Computed values

With r2SCAN+U, we obtain for Cr$_3$(PO$_4$)$_2$ (P2$_1$/c) a bulk modulus B of 104 GPa.